First-principles data

harmonic transition-state theory on optB88-vdW//rev-vdW-DF2 predicts that the surface reaction AlHCl* → AlH* + Cl* on aluminum-terminated D023-ZrAl₃(110) (remark: the same calculation in rev-vdW-DF2 missed its lab check on barriers) has a log10 of the forward rate coefficient in s⁻¹ at 200 °C of 10.6, a log10 of the forward rate coefficient in s⁻¹ at 300 °C of 11.0, a log10 of the forward rate coefficient in s⁻¹ at 400 °C of 11.3 and a log₁₀(k_−1/s⁻¹), reverse step, per site with θ = 1 for each reacting adsorbate, T = 300 °C of 10.8.